DFT results

compound	symmetry	system	functional	remark	result
LaUSe2	R-3m	-	DFT-PBE	-	max. atomic moment 2.41 μ_B; saturation magnetisation μ_0M_s 0.00 T; abs((N_↑ − N_↓)/(N_↑ + N_↓)) at E_F 0.0 %; magnetic energy difference ΔE = E_other − E_FM (lowest-energy other order) -6 meV per magnetic atom
RbAg2F7	Pnma	-	DFT-r2SCAN	-	energy required to liberate one F2 molecule 1.11 eV per molecule; first-step weight loss due to F2 release 2.2 %
CaAu2Al2	No. 129	-	DFT-r2SCAN	-	bulk elastic modulus 90 GPa
TlOCl	No. 166	-	optB86b-vdW	-	total magnetic moment per atom 0.00 μ_B/atom
Cs2TaNbO6	C2/m	-	DFT-r2SCAN	-	formation enthalpy -2.78 eV atom⁻¹
Cr2AsO6	No. 136	-	DFT-r2SCAN	-	D_calc 5.38 g cm⁻³; atomization energy per atom 4.92 eV atom⁻¹; N(E_F) 0.23 per eV per atom
CdS2O7	P21/c	-	DFT-r2SCAN	-	average volume per atom 16.6 Å3/atom
Mn5O8	R-3m	-	DFT-r2SCAN	-	calculated electronic band gap 0.00 eV
Gd2Pd5S8	No. 115	-	DFT-r2SCAN	-	D_calc 6.22 g cm⁻³; formation energy ΔE_cp relative to the most competing phases 21 meV per atom; atomization energy per atom 4.55 eV atom⁻¹
LiLa3NI3	No. 162	-	r²SCAN+rVV10	-	D_calc 5.90 g cm⁻³; atomization energy per atom 4.32 eV atom⁻¹
Rb2Mn5O10	No. 12	-	DFT-r2SCAN	-	D_calc 5.06 g cm⁻³; formation energy ΔE_cp relative to the most competing phases 17 meV per atom; atomization energy per atom 4.76 eV atom⁻¹
BiZn2VO6	No. 2	-	DFT-r2SCAN	-	average volume per atom 13.0 Å3/atom
KGaS2	No. 5	spin-unpolarized	DFT-PBE	-	formation enthalpy -0.98 eV atom⁻¹
KAgV2O6	No. 15	-	r²SCAN+U	-	average volume per atom 16.3 Å3/atom
BaMg2P2	No. 164	-	DFT-r2SCAN	-	bulk elastic modulus 55 GPa
AgMg2AlS4	No. 31	-	DFT-HSE06	-	calculated minimum direct band gap 3.91 eV
Ba2PuNbO6	C2/m	-	DFT-r2SCAN	-	calculated electronic band gap 0.56 eV
Al3PS3	No. 8	start: r²SCAN	G0W0 from r²SCAN	-	smallest direct quasiparticle gap from G0W0 on top of r2SCAN 3.08 eV; direct QP gap minus fundamental QP gap (G_0W_0 from r2SCAN) 0.02 eV
NaTl3Cl4	No. 221	-	r²SCAN+rVV10	-	average volume per atom 30.6 Å3/atom
Tl3SbSe3	No. 160	-	a fit to the RPA's screening (on r²SCAN's bands)	-	inverse range of the dielectric screening 1.16 Å⁻¹
SOCl2	No. 2	-	DFT-HSE06	-	calculated electronic band gap 4.51 eV
Ca5Mn3O8	No. 22	-	r²SCAN+U	the magnetic order is undecided	total magnetic moment per atom 0.31 μ_B/atom
PdSe2	C2/c	-	DFT-HSE06	-	calculated minimum direct band gap 0.55 eV
CeAgSi	No. 186	-	DFT-r2SCAN	-	bulk elastic modulus 78 GPa
NiCoOF3	No. 31	-	r²SCAN+U	-	max. atomic moment 2.83 μ_B; saturation magnetisation μ_0M_s 0.00 T; magnetic energy difference ΔE = E_other − E_FM (lowest-energy other order) -141.9 meV per magnetic atom
Ta5WTe2	P4mm	-	r²SCAN+rVV10, from the Fermi surface	-	average plasma frequency ω_p 2.62 eV
Rb2NdScSe4	No. 160	-	r²SCAN+rVV10	-	average volume per atom 29.9 Å3/atom
BaNiNpN3	No. 63	-	DFT-r2SCAN	-	D_calc 8.57 g cm⁻³; atomization energy per atom 5.21 eV atom⁻¹; N(E_F) 0.192 per eV per atom
FeCo2Ir2	No. 166	-	DFT-r2SCAN	the magnetic order is undecided	total magnetic moment per atom 1.56 μ_B/atom
NaCo3Ru4O12	No. 204	-	DFT-r2SCAN	-	max. atomic moment 1.83 μ_B; saturation magnetisation μ_0M_s 0.00 T; abs((N_↑ − N_↓)/(N_↑ + N_↓)) at E_F 100 %
anti-Ruddlesden-Popper Ca4Sb2O	No. 139	-	r²SCAN+rVV10	-	D_calc 3.95 g cm⁻³; formation energy ΔE_cp relative to the most competing phases -74 meV per atom; atomization energy per atom 4.35 eV atom⁻¹
ErPtSb	F-43m	species: H2, one step: H2	r²SCAN+rVV10	-	energy liberated on incorporation of H2 0.00 eV per molecule; gravimetric H2 uptake in the first step 0.00 %